First-principles data

- Ga on As's site near the interface of Al2O3 on cation-terminated In0.5Ga0.5As(001), 0.7 Å into the In0.5Ga0.5As from interface 2, the lower cation-terminated (001) face of In0.5Ga0.5As against Al2O3, at a site bonded to 2 Ga + 2 In: r2SCAN meta-GGA (remark: one site in one model; shallow levels aren't counted; includes a wider rearrangement of the stack; the defect moves or rebonds away from this site) equilibrium defect charge state across the full band gap of In0.5Ga0.5As 2 e